Formula  Space group  Case  lab value  Method  Remark  Result
Y2CS  P63/mmc  -  -  mBEEF  -  electron band mass 0.30 m_0
Cd₂Hg₂ZnSe₅  R3m  -  -  PET-MAD-S 1.6 (machine-learned potential)  without LO-TO splitting  highest phonon wavenumber at q = 0 (without LO–TO splitting) 220 cm⁻¹
PdSb₂  Pnnm  under uniaxial strain of +2.4% in the [010] direction  unstrained PdSb2 (Pa-3): band gap 0 eV (a metal, no gap)  r2SCAN meta-GGA  -  computed electronic band gap 0.00 eV
HfZrSnN  P6̄m2  -  -  LAK  -  formation energy from the elements -1.02 eV per atom
HgBeC4N4S4  I-4  -  -  vdW-DF3-opt1  -  electron band mass 1.99 m_0
Sc₂ZnAl₃  P6₃/mmc  -  -  DFT-LDA  -  formation energy from the elements -0.48 eV per atom
Ni3Sn-type Ni₃In  -  (112̄0)-plane biaxial strain: +3%  -  r2SCAN meta-GGA  -  atomic volume 13.1 Å³/atom
ZrFe₄Pd  F4̄3m  -  -  MACE-MPA-0 (machine-learned potential)  -  isotropic shear modulus μ (Hill approximation) 83.92 GPa; Hill-averaged Young's modulus 219.6 GPa; elastic modulus C11 290.0 GPa; elastic modulus C12 142.0 GPa; elastic modulus C44 91.25 GPa; VRH Poisson's ratio 0.309